According to PBEsol, the band of the As-H stretch of AsH2 bonded to Si (the lower in wavenumber of 2 such; one mode per cell) at the reacting site after the step AsH3(g) → AsH2* + H* (at the two atoms of one dimer (bare Si and bare Ge)) on pristine Si(001)(2×1) (2.4 nm² surface cell) (remark: not checked against measurements; the product may have lower forms; rough, from few k-points) has an IIR per cell (in-plane, x + y) of 17 km/mol. At the rev-vdW-DF2 level, the band of the Si-Cl stretch of Cl bonded to Si (mixed with the skeletal bend at SiH bonded to Cl and two O; one mode per cell) at the reacting site after the step O-SiHCl2* + H2O → O-SiHCl(OH)* + HCl (earlier: SiHCl3 binds at O-H and loses Cl as HCl) on OH-terminated amorphous SiO2 (4.1 OH nm⁻²) (1.5 nm² surface cell) (remark: not checked against measurements; one small patch, and a learned potential made the glass; the product may have lower forms; less sure, as it couples to atoms that were held) shows an infrared intensity per cell for polarization perpendicular to the surface of 1.3 km/mol. According to PBEsol, the band of the scissor of NH2 bonded to Si (3 modes per cell) at the reacting site before the step N-H* + HfCp(NMe2)3 → N-Hf(C5H5)(NMe2)2* + HNMe2 on β-Si3N4(0001) with NH2 and NH coverages of 6.0 and 6.0 nm⁻² (1.5 nm² surface cell) (remark: not checked against measurements; rough, from few k-points) has an IIR per cell (in-plane, x + y) of 33 km/mol. According to r2SCAN+rVV10, the band of the O-H stretch of hydrogen-bonded OH bonded to two Al (one mode per cell) at the reacting site after the step O-H* + SiMe2(NMe2)2 → O-SiMe2(NMe2)* + HNMe2 on hydroxylated α-Al2O3(0001), with 15.3 bridging OH per nm² (1.4 nm² cell) (remark: not checked against measurements; the product may have lower forms) has an infrared intensity per cell for polarization perpendicular to the surface of 500 km/mol. According to PBEsol, the band of the Hf-O stretch of O bonded to C and Hf (mixed with the antisymmetric Hf-O stretch of O bonded to C and two Hf; one mode per cell) at the reacting site after the step O-H* + Hf(OMe)4 → O-Hf(OMe)3* + MeOH on HfO2(-111) (monoclinic, hydroxylated, terminal OH 2.3/nm², bridging OH 2.3/nm²) (1.3 nm² surface cell) (remark: not checked against measurements; the product may have lower forms) has an infrared intensity per cell for polarization perpendicular to the surface of 0.2 km/mol.